Computed values

HSE06 on r²SCAN geometries run on a-InGaZnO4 at a low density of 4.75 g/cm³, O atom (of a hydroxyl; neighbours Zn at 1.91 Å (which has 4 O), In at 2.26 Å (4 O); H at 0.977 Å; 0.98 Å from the defect) at interstitial H (charge -1; as a hydroxyl; nearest metals Zn at 2.3 Å, Ga at 2.3 Å, In at 2.6 Å, In at 2.8 Å and In at 2.8 Å) (remark: such values missed their lab check; a learned potential made the glass; it may ionize in a larger cell; metals trap two of the electrons, and in HSE06 such forms are almost never as stable as charge +1; includes a lasting rearrangement of the glass) finished: electric quadrupole coupling constant C_Q of the O-17 nucleus = -5.35 MHz, η_Q = 0.85